* a-Si0.5Y0.3Al0.2O0.7N0.7: DFT-r2SCAN (remark: a learned potential made the glass) static k value 11.5